First-principles data

| compound | symmetry | case | functional | remark | electron effective mass [mₑ] |
|---|---|---|---|---|---|
| NaLiTaNbO₆ | R3 | - | DFT-PBEsol | - | 1.14 |
| LuYO₃ | Cm | - | DFT-PBEsol | - | 1.06 |
| WMo₃Te₄SSe₃ | Pm | - | LAK | doubtful | 0.93 |
| YLu₂ScO₆ | R3 | - | DFT-PBEsol | - | 0.51 |
| Na4Mg2Se3S | Fmm2 | - | PBEsol+D3(BJ) | - | 0.25 |
| Ga₄TeSe₂S | P2/m | - | PBE+D3(BJ) | doubtful | 0.12 |
| Cr2I3Br3 | - | sheet | DFT (LDA) | doubtful | 1.97 |
| ordered W₀.₅Mo₀.₅Te₂ | C2/m | 2D sheet, layer count 1 | DFT-PBE | doubtful | 0.52 |
| Na₄Ta₃NbO₁₂ | Im3̄m | - | DFT (LDA) | doubtful | 0.38 |
| Sc₆Al₃InN₁₀ | Pm | - | DFT-PBE | doubtful | 0.43 |
| ordered Ge₀.₅Si₀.₅O₂ | C2 | - | DFT-PBE | - | 0.63 |
| AlInGa₂O₆ | Cm | - | r²SCAN+D3(BJ) | - | 0.27 |
| W3MoSe4Te4 | Pm | - | DFT-PBEsol | doubtful | 0.69 |
| SbTaO₄ | Pnna | - | DFT-PBE | doubtful | 1.33 |
| B₆N₃AsP₂ | P31m | - | DFT-PBE | doubtful | 0.48 |
| Al₃GaSb₂As₂ | Fmm2 | - | DFT-PBE | doubtful | 0.07 |